Computed values

monoclinic Cd₄Zn₂S₅Te in Cm by DFT-r2SCAN -> length of lattice vector a 21.42 Å, cell parameter along the b axis 4.090 Å, unit-cell parameter c 6.769 Å
monoclinic BeCd₄Te₅ in Cm, Se substituting for Te (next to 1 Be), 1 in 15 by DFT-r2SCAN -> length of lattice vector a 7.774 Å, cell parameter along the b axis 22.47 Å, unit-cell parameter c 4.460 Å, mean separation between the doped site and its nearest neighbour (NN) 2.236 Å, per-atom volume change ΔV/V_0 -1.398 %
cubic NaBi₂ in Fd3̄m by DFT-r2SCAN -> length of lattice vector a 9.333 Å
cubic Pt₆CuSb in Fm3̄m, Ge substituting for Sb, 1 in 4 by DFT-r2SCAN -> length of lattice vector a 7.885 Å, mean distance between the dopant and its 12 nearest neighbours 2.751 Å, per-atom volume change ΔV/V_0 -1.135 %
Rh2O3(II)-type Al₂O₃, Te substituting for Al, 12.5% Te by DFT-HSE06 -> length of lattice vector a 7.156 Å, cell parameter along the b axis 4.988 Å, unit-cell parameter c 5.069 Å, mean distance between the dopant and its 6 nearest neighbours 2.307 Å, per-atom volume change ΔV/V_0 9.264 %
FeRh3Al2 in P4/mmm, Ni substituting for Fe, 1 in 4 by DFT-r2SCAN -> length of lattice vector a 2.968 Å, unit-cell parameter c 8.974 Å, mean distance between the dopant and its 8 nearest neighbours 2.593 Å, per-atom volume change ΔV/V_0 -0.673 %
Y2ScRh3, (010) film, about 14 Å thick ({110} on the underlying cubic axes) by DFT-PBEsol -> length of lattice vector a 3.325 Å, cell parameter along the b axis 4.697 Å, average nearest-neighbour interatomic distance 2.775 Å, distance between the outermost atomic planes 11.80 Å
orthorhombic InNbO₄ in Pnc2 by DFT-HSE06 -> length of lattice vector a 5.193 Å, cell parameter along the b axis 4.813 Å, unit-cell parameter c 5.802 Å